Computed values

vacancy-compensated Si-doped zinc-blende Zn0.67Mg0.33O (Si on 4.17% and vacancies on 4.17% of cation sites), stress-free, Zn28Mg16Si2O48 SQS supercell, one configuration by r2SCAN+rVV10 (remark: not checked against measurements) -> energy relative to the wurtzite phase 43.6 meV per formula unit